Computed values

crystal  space group  system  method  average distance from each atom to its closest neighbor [Å]  slab thickness between the outermost nuclei [Å]  shortest interatomic distance [Å]
I1 Mg1 O6 Tl1(112̄0)  P312, trigonal  10.4 Å thick  r2SCAN meta-GGA  1.901  10.53  1.781